Computed values

When V_O near the a-Al2O3/a-InGaZnO4 interface (6.4 Å into the amorphous InGaZnO4 from interface 1, total charge 0, reaction: the O vacancy + H2 → 2 H on its cations) is calculated with r2SCAN+rVV10 (remark: one path at one site in one model; an end point may not be fully relaxed; more than one step, with one saddle converged; not checked against measurements), the TS energy referenced to the separated reactants, neutral site and gas-phase H2 is 1.82 eV.

When a regular As-As bond near the interface of Al2O3 on As-terminated In0.5Ga0.5As(001) (1.2 Å into the In0.5Ga0.5As from interface 1, the upper As-terminated (001) face of In0.5Ga0.5As against Al2O3, total charge 0, reaction: among the atoms of As-As + H2, a step that breaks As-As and H-H and forms As-H and As-H) is calculated with RPBE (remark: one path at one site in one model; a more direct path may be much lower; not checked against measurements), the TS energy referenced to the separated reactants, neutral site and gas-phase H2 is 1.49 eV.